AgCd2InS4 (I-42m)
functional: r²SCAN
single-axis r.m.s. amplitude of vibration of S at 0 K: 5.4 pm
single-axis r.m.s. amplitude of vibration of S at 300 K: 12.4 pm
single-axis r.m.s. amplitude of vibration of Ag at 0 K: 5.7 pm
single-axis r.m.s. amplitude of vibration of Ag at 300 K: 18.4 pm
single-axis r.m.s. amplitude of vibration of Cd at 0 K: 4.8 pm
single-axis r.m.s. amplitude of vibration of Cd at 300 K: 13.9 pm

alpha-Fe2O3
functional: r²SCAN+U
F_vib(50 K): 67 meV/atom
F_vib(100 K): 67 meV/atom
F_vib(200 K): 60 meV/atom
F_vib(298 K): 46 meV/atom
F_vib(600 K): -33 meV/atom
F_vib(1000 K): -193 meV/atom

Sn3In4O12 (P-1, #2)
functional: r²SCAN
cell volume per atom: 12.2 Å³ per atom

Ca2Sr2As2O (I4/mmm, #139), valence-band holes
functional: HSE06 with spin–orbit coupling
Seebeck coefficient S at T = 600 K and doping concentration 1e+18 cm⁻³: 585 μV K⁻¹
Seebeck coefficient S at T = 600 K and doping concentration 1e+19 cm⁻³: 388 μV K⁻¹
Seebeck coefficient S at T = 600 K and doping concentration 1e+20 cm⁻³: 201 μV K⁻¹
Seebeck coefficient S at T = 600 K and doping concentration 1e+21 cm⁻³: 72 μV K⁻¹